{"compound": "orthorhombic LaFe₃O₆", "space_group": "Iba2, No. 45", "method": "r²SCAN", "maximum atomic magnetic moment μ_max [μB]": 3.64, "μ_0M_s [T]": 0.00, "lowest energy among non-FM spin configurations, referenced to FM [meV per magnetic atom]": -270}
{"compound": "trigonal BaFeO₂", "space_group": "P3₁21, No. 152", "method": "r2SCAN+U", "compression modulus [GPa]": 86}
{"compound": "hexagonal ZrTi₂C", "space_group": "P6₃/mmc, No. 194", "method": "r²SCAN", "ρ [g/cm³]": 5.28, "decomposition energy ΔEd (compound minus competing phases) [meV/atom]": 31, "cohesive energy [eV/atom]": 6.20, "D(EF) [per eV per atom]": 0.62}
{"compound": "monoclinic Ta₂S₅", "space_group": "C2/c, No. 15", "method": "r2SCAN+rVV10", "V/N [A^3/atom]": 20.8}
{"compound": "tetragonal FeTaO₄ (iron(III) tantalate)", "space_group": "I4₁/a, No. 88", "method": "r²SCAN", "enthalpy of formation [eV/atom]": -2.44}
{"compound": "hexagonal Zn₃O₂S", "space_group": "P6₁, No. 169", "method": "r2SCAN+rVV10", "enthalpy of formation [eV/atom]": -1.36}
{"compound": "LaCu3FeTc3O12", "space_group": "R-3", "method": "r2SCAN+U", "shear modulus G [GPa]": 100, "tensile modulus [GPa]": 260}
{"compound": "tetragonal TlGaSe₂ (thallium gallium diselenide)", "space_group": "P4₁2₁2, No. 92", "method": "r2SCAN+rVV10", "calculated direct gap Eg^dir [eV]": 1.66}
{"compound": "triclinic ZnSnSiO₅", "space_group": "P1̄, No. 2", "method": "r2SCAN+rVV10", "calculated energy gap [eV]": 2.75}
{"compound": "trigonal Fe₂Si (diiron silicide)", "space_group": "P3̄m1, No. 164", "method": "r²SCAN", "shear modulus G [GPa]": 149, "tensile modulus [GPa]": 371}
{"compound": "monoclinic CoIr₂S₅", "space_group": "C2/c, No. 15", "method": "r2SCAN+rVV10", "lowest energy among non-FM spin configurations, referenced to FM [meV per magnetic atom]": 21.5}
{"compound": "tetragonal CdFe₂S₄", "space_group": "I4̄, No. 82", "method": "r²SCAN", "maximum atomic magnetic moment μ_max [μB]": 3.41, "μ_0M_s [T]": 0.00, "lowest energy among non-FM spin configurations, referenced to FM [meV per magnetic atom]": -511.2}